| Formula | Case | Functional | Remark | Initial-state O 1s core-level binding energy shift relative to the O average in the defect-free film [eV] | ΔE_B(O 1s, initial state) with respect to the same site in the defect-free cell [eV] |
|---|---|---|---|---|---|
| InGaZnO4 in a low-density amorphous state at 5.53 g/cm³ | O atom (bonded to 2 Ga and 1 Zn; 3.86 Å from the defect) at interstitial H (charge -1; as a hydroxyl; nearest metals Zn at 2.6 Å, In at 2.8 Å, Ga at 2.9 Å, Ga at 2.9 Å and In at 3.1 Å) | DFT-r2SCAN | not checked against measurements; a learned potential made the glass; it may ionize in a larger cell; metals trap two of the electrons, and in HSE06 such forms are almost never as stable as charge +1; without the cell's charged background, about 0.2 eV higher per unit of positive charge; with the core hole its sign may differ | 0.09 | -0.20 |